Simulation summary

Calculations on Mg₂MnSe₃ in No. 44 (parallel spins) with DFT-LDA yield a magnetic moment of 0.83 μB/atom.